| Formula | Symmetry | Case | Functional | Result |
|---|---|---|---|---|
| SbVAs2Cl2 | P3m1, trigonal | on the lattice of SbNbAs2Cl2 | DFT-LDA | D(E) averaged from about 0.2 eV below to about 0.2 eV above E_F 0.714 states/eV per atom; spin polarisation near the Fermi level 1.05 %; maximum site-projected spin moment 0.329 Bohr magnetons |
| CdSSe4 | Pmn21, orthorhombic | - | HSE06@PBE | computed band-gap energy 1.45 eV |